Calculated properties

the (10-10) SrAgCu2Sb2 surface [P-3m1] (7.6 Å thick layer) was studied in HISS, where its work function equals 5.01 eV.